| Crystal | Symmetry | System | Theory | Remark | Result |
|---|---|---|---|---|---|
| orthorhombic Ba₂Y₂AgAuSe₂Te₄ | Amm2 | - | GGA-PBEsol | - | calculated direct gap Eg,dir 0.961 eV |
| hexagonal ZnNb₂B₆ | P6/mmm | - | r2SCAN+rVV10 | - | volume 9.2 Å3/atom |
| cubic BaCoIn₃ | Pm3̄m | - | HSE | doubtful | density of states N(E) averaged over approximately EF ± 0.2 eV 0.479 states/eV per atom |
| orthorhombic Sc₃NiCu₂ | Cmmm | - | vdW-DF3-opt2 | - | calculated E_gap 0.00 eV |
| trigonal InAlSb₂ | P3m1 | +1.5% biaxial strain in the (11-20) plane | optB86b-vdW | doubtful: the gap is so narrow that the bands may be crossed or inverted | calculated E_gap 0.06 eV |
| orthorhombic SiGe₃S₄Se₄ | Imm2 | - | r2SCAN+D3(BJ) | - | heat of formation -0.44 eV atom⁻¹ |
| tetragonal Ta₃MnRh₄ | I4/mmm | - | r²SCAN | - | volume 15.2 Å3/atom |
| delafossite LaCuO₂ | R3̄m | -2.4% biaxial strain in the (0001) plane | DD-r2SCANH | - | calculated direct gap Eg,dir 4.938 eV |
| MgZrZn2 | P4/mmm | - | HSE | - | minimum optical phonon frequency ω_min at the Γ point (imaginary modes negative) 127.1 cm-1 |
| MnFeAgAl3 | I4/mmm | - | GGA-PBEsol | - | ρ 6.252 g/cm^3; mean NN distance 2.538 Å; lattice parameter a 4.024 Å; unit cell dimension c 19.66 Å; average nearest-neighbor distance around Fe (CN = 8) 2.490 Å; average nearest-neighbor distance around Mn (CN = 8) 2.490 Å |
| BaMgW2O8 | I-4m2 | - | r2SCAN+rVV10 | - | calculated direct gap Eg,dir 4.614 eV |
| monoclinic Cs₂KRbPt₂C₄ | Cm | -2% biaxial strain in the (010) plane | HSE | without LO-TO splitting | highest Γ-point phonon frequency 1953 cm-1 |
| orthorhombic RuTeSe | Pmn2₁ | - | mTASK | - | average electron effective mass 0.75 m_0 |
| monoclinic SbSeBr (antimony selenobromide) | P2₁/m | - | DFT-LDA | - | calculated direct gap Eg,dir 0.967 eV |
| CsZn2BO3Cl2 | R32 | - | HSE | - | lattice parameter a 4.999 Å; unit cell dimension c 29.19 Å; ρ 3.102 g/cm^3; mean NN distance 1.935 Å; shortest Cs nearest-neighbour distance 3.447 Å; maximum distance from Cs to its first-shell neighbors 3.447 Å |
| tetragonal Li₂Pd₃Zn | P4/mmm | - | GGA-PBEsol | - | density of states N(E) averaged over approximately EF ± 0.2 eV 0.197 states/eV per atom; polycrystalline shear modulus in the Voigt-Reuss-Hill approximation 48.13 GPa; isotropic Young's modulus in the Voigt–Reuss–Hill (VRH) scheme 125.2 GPa; C11 147.3 GPa; C12 86.99 GPa; C13 81.48 GPa |